At the rev-vdW-DF2 on r2SCAN+rVV10 geometries level, the reaction Si-O + H2O → Si-OH + H-O of one molecule with one Si-O bond in FSG (SiOF) with 7 at.% F (modeled as Si36F8O68) (attack at Si 4-fold coordinated by O, leaving O 2-fold coordinated by Si with a 123° bond angle, one 1.63 Å bond chosen for low TS and product energies) (remark: barely checked against measurements; the glass is a bond-switching model; probably about 0.2 eV too low, to judge by coupled cluster on molecules) shows a ΔE‡ (relative to the separated gas molecule and glass) of 0.40 eV and an energy barrier relative to the most stable pre-reaction complex at the bond of 0.69 eV.
According to optB88-vdW//r2SCAN+rVV10, the reaction O-H* + Mo(PhEt)2 → O-Mo(PhEt)(PhEt·H)* (Mo(PhEt)2 = bis(ethylbenzene)molybdenum) at a full inhibitor layer of acetic acid (bound by AcOH + OH* → C2H3O2* + H2O; 5.4 per nm²), less one molecule per cell, on a-Al2O3 with a surface OH coverage of 7.2 per nm² (in-plane cell area 1.11 nm²) (remark: not checked against measurements; a surface atom is drawn up, over an unknown barrier; an unconfirmed saddle; one patch of a glass that a learned potential made; the reference layer relaxed to a lower form; the slab has a lower form) has a ΔETS (vs. separated reactants) of 1.63 eV, a barrier height measured from the adsorbed state of 2.58 eV and a ΔETS, inhibited minus uninhibited surface, each at its best site of 1.60 eV.
According to r2SCAN+rVV10, the reaction O-[C3H9Si]* + Hf(NMe2)4 → O-Hf(NMe2)3* + [C3H9Si]NMe2 (Hf(NMe2)4 = tetrakis(dimethylamido)hafnium) at a full inhibitor layer of (dimethylamino)trimethylsilane (bound by SiMe3(NMe2) + H* → SiC3H9* + C2H7N; 3.9 per nm²), less one molecule per cell, on a-Ta2O5 with a surface OH coverage of 4.7 per nm² (in-plane cell area 1.27 nm²) (remark: not checked against measurements; from a constrained structure, not a true saddle; one patch of a glass that a learned potential made; the slab has a lower form) has a ΔETS (vs. separated reactants) of 1.20 eV and a barrier height measured from the adsorbed state of 1.79 eV.
According to r2SCAN+rVV10, the reaction O-H* + HfCp(OMe)3 → O-Hf(OMe)3* + CpH (HfCp(OMe)3 = (cyclopentadienyl)trimethoxohafnium) on wurtzite CoO(0001) with 5.7 bridging OH per nm² (a model of cobalt's native oxide) (1.40 nm² cell) (remark: this method missed its lab check on barriers; other bonds change too) has a ΔETS (vs. separated reactants) of -1.55 eV.
At the rev-vdW-DF2//r2SCAN+rVV10 level, the reaction Hf(NMe2)4 → C8H23HfN4* + H* (by C-H scission; Hf(NMe2)4 = tetrakis(dimethylamido)hafnium) at a full inhibitor layer of pyrrole (bound by pyrrole → C4H4N* + ½ H2; 4.0 per nm²), less one molecule per cell, on bare Cu(111) surface (in-plane cell area 1.48 nm²) (remark: not checked against measurements) shows a ΔETS (vs. separated reactants) of -0.17 eV, a barrier height measured from the adsorbed state of 0.79 eV and a reaction energy before product desorption, relative to the separated reactants of -0.48 eV.
At the r2SCAN+rVV10 level, the reaction Si2Cl6 → Si(SiCl3)Cl2* + Cl* at a full inhibitor layer of (dimethylamino)trimethylsilane (bound by SiMe3(NMe2) → SiC5H14N* + ½ H2; 2.0 per nm²), less one molecule per cell, on bare W(110) surface (in-plane cell area 1.48 nm²) (remark: not checked against measurements; an unconfirmed saddle; other bonds change too) shows a ΔETS (vs. separated reactants) of -4.23 eV and a ΔETS, inhibited minus uninhibited surface, each at its best site of -3.48 eV.
At the optB88-vdW//r2SCAN+rVV10 level, the reaction MoOCl4 → MoOCl3* + Cl* at a full inhibitor layer of bis(dimethylamino)dimethylsilane (bound by SiMe2(NMe2)2 → SiC6H17N2* + ½ H2; 2.0 per nm²), less one molecule per cell, on bare Mo(110) surface (in-plane cell area 1.54 nm²) (remark: not checked against measurements) shows a ΔETS (vs. separated reactants) of -5.98 eV and a barrier height measured from the adsorbed state of 0.05 eV.
At the rev-vdW-DF2//r2SCAN+rVV10 level, the reaction O-[C3H9Si]* + Hf(MeCp)2Me2 → O-Hf(MeCp)2Me* + [C3H9Si]Me (Hf(MeCp)2Me2 = dimethylbis(methylcyclopentadienyl)hafnium) at a full inhibitor layer of (dimethylamino)trimethylsilane (bound by SiMe3(NMe2) + H* → SiC3H9* + C2H7N; 2.8 per nm²) on a-SiO2 with a surface OH coverage of 4.1 per nm² (in-plane cell area 1.45 nm²) (remark: not checked against measurements; a higher saddle may lie on the way; one patch of a glass that a learned potential made; the slab has a lower form) shows a ΔETS (vs. separated reactants) of 2.56 eV and a barrier height measured from the adsorbed state of 3.16 eV.
According to optB88-vdW//r2SCAN+rVV10, the reaction HfCp(NMe2)3 → C11H22HfN3* + H* (by C-H scission; HfCp(NMe2)3 = (cyclopentadienyl)tris(dimethylamido)hafnium) at a full inhibitor layer of diethyl sulfide (bound by Et2S → C2H5S* + C2H5*; 2.5 per nm²), less one molecule per cell, on bare Ru(0001) (1.57 nm² cell) (remark: not checked against measurements) has a ΔETS (vs. separated reactants) of -0.86 eV, a barrier height measured from the adsorbed state of 0.78 eV, a ΔETS, inhibited minus uninhibited surface, each at its best site of 1.31 eV and a reaction energy before product desorption, relative to the separated reactants of -1.57 eV.
According to r2SCAN+rVV10, the reaction Si2H6 → SiH2(SiH3)* + H* (opening one of the surface's Si-Si bonds) on Si(100)-(2×1):Cl with one Cl per dimer atom (in-plane cell area 1.18 nm²) (remark: this method missed its lab check on barriers; a higher saddle may lie on the way) has a ΔETS (vs. separated reactants) of 1.92 eV.
At the r2SCAN+rVV10 level, the reaction Ru(EtCp)2 → Ru(EtCp)* + EtCp* (Ru(EtCp)2 = bis(ethylcyclopentadienyl)ruthenium) on pristine TiN(100) (in-plane cell area 1.16 nm²) (remark: this method missed its lab check on barriers; a structure isn't fully relaxed) shows a ΔETS (vs. separated reactants) of 1.11 eV.
According to r2SCAN on r2SCAN+rVV10 geometries, the reaction Y-O + H2O → Y-OH + H-O of one molecule with one Y-O bond in Y2Si2O7 in non-crystalline form (averaged over 3 representative bonds) (remark: barely checked against measurements; a learned potential made the glass; probably about 0.2 eV too low, to judge by coupled cluster on molecules; the search is unsure in glasses with a metal; many such bonds gave no path; at some sites the attacked bond doesn't fully break; at some sites the H passes by way of another atom) has a ΔE‡ (relative to the separated gas molecule and glass) of 0.91 eV.
According to PBE0-D3(BJ) on r2SCAN+rVV10 geometries, the reaction Si-H + H2 → Si-H + H2 of one molecule with one Si-H bond in amorphous Si44N62H26 (a model of SiN:H at 20 at.% H concentration) (scissile bond 1.49 Å, one site picked for a low-lying TS, Si reaction center bound to 1 H and 3 N, departing H bound to 1 Si) (remark: barely checked against measurements; the glass is a bond-switching model; other bonds change too; probably about 0.2 eV too low, to judge by coupled cluster on molecules) has a ΔE‡ (relative to the separated gas molecule and glass) of 2.06 eV and an energy barrier relative to the most stable pre-reaction complex at the bond of 2.15 eV.
At the rev-vdW-DF2//r2SCAN+rVV10 level, the reaction N-H* + Ru(PhEt)(Et-chd) → N-Ru(Et-chd)(PhEt·H)* (Ru(PhEt)(Et-chd) = (1-ethyl-1,4-cyclohexadiene)(ethylbenzene)ruthenium) at a full inhibitor layer of acetic acid (bound by AcOH + NH2* → C2H3O2* + NH3; 4.3 per nm²), less one molecule per cell, on amorphous Si3N4 with 4.3 NH2 and 4.3 NH per nm² (1.16 nm² cell) (remark: not checked against measurements; a spectator ligand has slipped on or left its metal; an unconfirmed saddle; its edge-sharing tetrahedra may be unusually reactive; one patch of a glass that a learned potential made; the slab has a lower form) shows a ΔETS (vs. separated reactants) of 1.84 eV and a ΔETS, inhibited minus uninhibited surface, each at its best site of 0.78 eV.
According to r2SCAN+rVV10, the reaction HfCl4 → HfCl3* + Cl* at a full inhibitor layer of (dimethylamino)trimethylsilane (bound by SiMe3(NMe2) → SiC5H14N* + ½ H2; 1.8 per nm²), less one molecule per cell, on bare Pt(111) surface (in-plane cell area 1.67 nm²) (remark: not checked against measurements; an unconfirmed saddle) has a ΔETS (vs. separated reactants) of -2.10 eV, a barrier height measured from the adsorbed state of 0.48 eV and a ΔETS, inhibited minus uninhibited surface, each at its best site of -0.42 eV.
At the r2SCAN on r2SCAN+rVV10 geometries level, the reaction Si-N + NH3 → Si-NH2 + H-N of one molecule with one Si-N bond in a-SiCN:H with 39 at.% H (modeled as Si36N22C28H54) (one bond selected for low product energy, r = 1.79 Å, CN(attacked Si) = 4 N, CN(leaving N) = 3 Si, angles to the bond at the leaving atom 112° and 127°) (remark: barely checked against measurements; the glass is a bond-switching model; probably about 0.2 eV too low, to judge by coupled cluster on molecules) shows a ΔE‡ (relative to the separated gas molecule and glass) of 3.29 eV and an energy barrier relative to the most stable pre-reaction complex at the bond of 3.51 eV.
At the rev-vdW-DF2 on r2SCAN+rVV10 geometries level, the reaction Si-C + NH3 → Si-NH2 + H-C of one molecule with one Si-C bond in CH2-bridged OSG (SiCOH) with CH2 at 25% of the bridging sites (modeled as Si32C16O48H32) (lowest-lying among such bonds considered) (remark: barely checked against measurements; the glass is a bond-switching model; probably about 0.2 eV too low, to judge by coupled cluster on molecules) shows a ΔE‡ (relative to the separated gas molecule and glass) of 1.51 eV.
At the rev-vdW-DF2//r2SCAN+rVV10 level, the reaction [C5H7O2]* + Ru(EtCp)2 → EtCp* + [C5H7O2]Ru(EtCp)* (Ru(EtCp)2 = bis(ethylcyclopentadienyl)ruthenium) at a full inhibitor layer of acetylacetone (enol) (bound by Hacac + OH* → C5H7O2* + H2O; 3.0 per nm²) on hydroxylated monoclinic ZrO2(-111) facet bearing 4.5 bridging OH groups per square nanometer (in-plane cell area 1.33 nm²) (remark: not checked against measurements; from a constrained structure, not a true saddle) shows a ΔETS (vs. separated reactants) of 5.54 eV and a barrier height measured from the adsorbed state of 6.15 eV.
At the r2SCAN+rVV10 level, the reaction Hf(NMe2)4 → Hf(NMe2)3* + NMe2* (Hf(NMe2)4 = tetrakis(dimethylamido)hafnium) at a full inhibitor layer of pyridine (bound by pyridine → C5H4N* + H*; 3.8 per nm²) on clean C54-TiSi2(001) (in-plane cell area 1.57 nm²) (remark: not checked against measurements; an unconfirmed saddle; the inhibitors move aside, over an unknown barrier; the slab has a lower form) shows a ΔETS (vs. separated reactants) of 1.97 eV, a barrier height measured from the adsorbed state of 2.72 eV and a ΔETS, inhibited minus uninhibited surface, each at its best site of 4.79 eV.
At the ωB97M-V//r2SCAN+rVV10 level, the reaction HfCl4 → HfCl3* + Cl* at a full inhibitor layer of bis(dimethylamino)dimethylsilane (bound by SiMe2(NMe2)2 + H* → SiC4H12N* + C2H7N; 1.7 per nm²) on a-HfO2 with a surface OH coverage of 6.7 per nm² (in-plane cell area 1.19 nm²) (remark: not checked against measurements; includes a rearrangement of the surface; one patch of a glass that a learned potential made) shows a ΔETS (vs. separated reactants) of -1.46 eV, a barrier height measured from the adsorbed state of 1.06 eV, a ΔETS, inhibited minus uninhibited surface, each at its best site of 1.08 eV and a reaction energy before product desorption, relative to the separated reactants of -1.59 eV.